Simulation summary

compound, system, functional, remark, result
Si40C44H60 model of a-SiC:H at 42 at% H, "reaction Si-Si + NH3 → Si-NH2 + H-Si of one molecule with one Si-Si bond, at one 2.39 Å bond picked for a low product, with the attacked Si bonded to 1 H, 2 C and 1 Si, and the leaving Si to 2 C and 2 Si at angles of 95°, 115° and 130° to the bond", r2SCAN on r2SCAN+rVV10 geometries, not checked against measurements; the glass is a bond-switching model; other bonds change too, initial-state energy (molecule next to the bond) referenced to the free gas and the bare glass 0.15 eV
otherwise H-passivated Si(111) surface, "reaction Br* + H* → HBr(g) (recombinative desorption) at two neighbouring top atoms (Ge-Br and Ge-H), surface cell area 1.15 nm²", rev-vdW-DF2//r2SCAN+rVV10, r2SCAN+rVV10 missed its lab check on barriers, "ΔE‡ 2.20 eV; energy barrier of the reverse surface reaction, from adsorbed products -0.07 eV; overall barrier height, largest energy difference between any state and a later, higher one, counting desorption 2.58 eV"